Computed values

Formula, Symmetry, System, Method, Result
TaMoIr2, "I-4m2, No. 119", on the lattice of TaFeIr2, optB88-vdW, D(E) averaged from about 0.2 eV below to about 0.2 eV above EF 0.827 states/eV per atom; ⟨vF⟩ 4.274 10⁵ m/s
α-SnO, P4/nmm, "-3% uniaxial strain along [110], other dimensions held", HSE06+D3(BJ), D(E) averaged from about 0.2 eV below to about 0.2 eV above EF 0.051 states/eV per atom; strain energy Es 10.08 meV per atom; applied uniaxial stress (σ > 0 for tension) -6.622 GPa
Ag2CuRu, "I-4m2, No. 119", -, MS-PBEl, D(E) averaged from about 0.2 eV below to about 0.2 eV above EF 0.707 states/eV per atom; ⟨vF⟩ 3.230 10⁵ m/s; spin polarization around the Fermi energy -53.05 %; largest on-site spin moment 1.666 μ_B
TiIrGe, "P-6m2, No. 187", +0.75% uniaxial strain along [0001], hybrid DFT (HSE06), D(E) averaged from about 0.2 eV below to about 0.2 eV above EF 0.523 states/eV per atom; ⟨vF⟩ 5.371 10⁵ m/s; strain energy Es 0.744 meV per atom; applied uniaxial stress (σ > 0 for tension) 2.275 GPa
Ti2Ta5Mo, I4/mmm, -, TM, D(E) averaged from about 0.2 eV below to about 0.2 eV above EF 1.519 states/eV per atom
TaWMo2As4, Pmm2, -, DFT (r2SCAN), D(E) averaged from about 0.2 eV below to about 0.2 eV above EF 0.491 states/eV per atom
Heusler LiPd2Si, -, -, DFT (r2SCAN), D(E) averaged from about 0.2 eV below to about 0.2 eV above EF 0.396 states/eV per atom; ⟨vF⟩ 8.135 10⁵ m/s
TaSnSe2, "P-6m2, No. 187", -, r2SCAN+SOC, D(E) averaged from about 0.2 eV below to about 0.2 eV above EF 0.389 states/eV per atom; ⟨vF⟩ 5.326 10⁵ m/s